second variant of the (31-40) grain boundary in ruthenium with sulfur occupying interstice 1 by PET-MAD (a learned potential) → segregation energy per defect -1.58 eV, grain-boundary energy γ_GB 1.11 J m⁻², grain boundary excess volume 0.522 Å
Cu Σ13(510) GB with segregated S (interstitial site 1) and two host vacancies (loose and tight sites) by PET-MAD (a learned potential, grain ang: 16, relaxed ang: 12) → segregation energy per defect -0.757 eV, grain boundary excess volume 0.991 Å
second variant of the (10-14) grain boundary in ruthenium with carbon occupying interstice 2 by DFT (r2SCAN) → segregation energy per defect -1.78 eV, grain-boundary energy γ_GB 0.883 J m⁻², grain boundary excess volume 0.339 Å, specific grain boundary resistance 0.4605 fΩ m²
Co Σ3(110) twist GB with B_i (site 1) + S_i (site 2) by PET-OMATPES (a learned potential) → segregation energy per defect -1.22 eV, grain-boundary energy γ_GB -0.389 J m⁻², grain boundary excess volume 0.627 Å
Σ5(310) grain boundary in Co, second form, with H in hole 1 and Si in hole 2 and Si in hole 3 and F for its roomy atom by DFT (r2SCAN) → segregation energy per defect -0.715 eV, grain-boundary energy γ_GB -0.617 J m⁻², grain boundary excess volume 2.32 Å, specific grain boundary resistance 1.863 fΩ m²
a Σ13(510) grain boundary in Mo with S in hole 1 and O in hole 2, in a 2-fold cell by DFT (r2SCAN) → segregation energy per defect -2.83 eV, grain-boundary energy γ_GB 0.167 J m⁻², grain boundary excess volume 0.560 Å, specific grain boundary resistance 0.9481 fΩ m²
Σ11(113) GB in Cu with interstitial C at site 2 and substitutional C at the expanded site (4× supercell) by PET-MAD (a learned potential) → segregation energy per defect -0.671 eV, grain-boundary energy γ_GB -0.164 J m⁻², grain boundary excess volume 0.451 Å
Σ = 19 (116) boundary in molybdenum with one sulfur atom in each of interstices 1 and 3 by DFT (r2SCAN) → segregation energy per defect -2.99 eV, grain-boundary energy γ_GB -0.983 J m⁻², grain boundary excess volume 0.839 Å, specific grain boundary resistance 1.214 fΩ m²